Computed values

* Mo [Im3̄m], random substitution of molybdenum by zinc, c = 6.0/100 per lattice site: PBEsol smallest nearest-neighbour separation between zinc atoms 2.62 Å, closest Zn···Mo contact 2.66 Å, smallest nearest-neighbour separation between molybdenum atoms 2.62 Å